Calculated properties

compound	symmetry	system	theory	surface energy [J/m2]
SrCaAu2Sn2 (11-20)	P-3m1, no. 164	slab thickness = 7.2 Å	PET-OMat-S (machine-learned potential)	0.72